Calculated properties

Task: estimate the SCAN+rVV10 result for the (111) surface plane of Ra<sub>2</sub>Sn (space group Fm-3m) (slab thickness = 9.8 Å) (remark: doubtful: it includes the strain energy of another functional's geometry).
Answer: γ<sub>surf</sub> 0.4 J/m2

Q: What does SOGGA give for the (001) surface plane of TiNi<sub>4</sub>P<sub>2</sub> (space group P4<sub>2</sub>/mnm) (slab thickness = 7.0 Å) (remark: doubtful: it includes the strain energy of another functional's geometry)?
A: The γ<sub>surf</sub> is 2.4 J/m2.

Q: What does r²SCAN+D3(BJ) give for the (10-11) surface plane of calcium hafnium oxide (space group R-3) (slab thickness = 9.1 Å)?
A: The γ<sub>surf</sub> is 1.6 J/m2.

Task: estimate the HSE06 result for the (111) surface plane of VRh<sub>3</sub> (space group Pm-3m) (slab thickness = 8.7 Å) (remark: doubtful: it includes the strain energy of another functional's geometry).
Answer: γ<sub>surf</sub> 2.5 J/m2

Q: What does HSE06 give for the (11-20) surface plane of Ag<sub>3</sub>Cu (space group P-6m2) (slab thickness = 7.0 Å) (remark: doubtful: it includes the strain energy of another functional's geometry)?
A: The γ<sub>surf</sub> is 0.9 J/m2.

Task: estimate the PBEsol result for the (010) surface plane of BaPt<sub>2</sub>AsSb (space group P2<sub>1</sub>/m) (slab thickness = 4.6 Å).
Answer: γ<sub>surf</sub> 0.7 J/m2

Task: estimate the PET-OMat-S (machine-learned potential) result for the (010) surface of Sr2Pt2In (space group C2/c) (8.9 Å film).
Answer: γ<sub>surf</sub> 0.8 J/m2

Task: estimate the PBEsol result for the (100) surface plane of NaMg<sub>2</sub>AlS<sub>4</sub> (space group I-42m) (slab thickness = 12.0 Å).
Answer: γ<sub>surf</sub> 0.7 J/m2